compound; space group; case; method; result
Y4HfN3Cl4; R-3m; -; r2SCAN+D4; "density 5.31 g cm⁻³; D(E_F) 0.194 per eV per atom"
BaGe2; Pnma; -; r2SCAN+rVV10; magnetic moment 0.00 μB per atom
Cd2SnGe2Te3Se2; P3m1; -; r2SCANh; atomic volume 29.3 Å³ per atom
LuAgMgTe3; R3m; temperature: 600, bands: hse06, carriers: electrons, doping: 19; r2SCAN's bands fitted to HSE06's (with spin-orbit coupling); band gap used in the calculation (HSE06 with spin-orbit coupling) 1.72 eV